DFT results

With r²SCAN+U, we obtain for Cr12O17 in C2 a bulk modulus B0 of 208 GPa.